[r2SCAN] silicon dioxide (SiO₂) in P6₃22: computed widest gap near the Fermi level = 6.109 eV, computed gap between filled and empty levels = 6.109 eV [measured: SiO2 (phase not stated): band gap = 9.0 eV (300 K)]
[HSE03] GeSc₂Se₂Te₂ in Imm2, (100) surface plane, 8.6 Å film: ionization potential = 4.78 eV
[vdW-DF] HfNiSi₂ in Pmn2₁, (100) surface plane, 3.8 Å film: computed band gap = 0.00 eV
[PET-OMat-S (machine-learned potential)] RhCoNiAl₃ in Immm: volume = 12.5 Å³ per atom